HSE06 run on Ta3Ru in Immm, orthorhombic finished: calculated band-gap energy = 0.0 eV
WC run on BaGa in C2/m finished: mean atomic volume = 36 Å3/atom
PET-OMat-S (machine-learned potential) run on Rb2K2CdP2 in R-3m, rhombohedral finished: G_VRH = 7.42 GPa, VRH-averaged elastic modulus E = 18.94 GPa, stiffness matrix element C11 = 25.06 GPa, stiffness matrix element C12 = 9.79 GPa, stiffness matrix element C13 = 6.00 GPa, stiffness matrix element C33 = 33.28 GPa
r2SCAN run on Rh2Ni2AsP in P4mm finished: density of states N(E) averaged over approximately EF ± 0.2 eV = 0.138 states/eV per atom, direction-averaged Drude plasma frequency = 3.294 eV, in-plane Drude plasma frequency = 3.449 eV, Drude plasma frequency for light polarized along c = 2.959 eV, bulk resistivity × MFP, directional mean = 29.33 10⁻¹⁶ Ω m², in-plane ρλ product = 26.51 10⁻¹⁶ Ω m²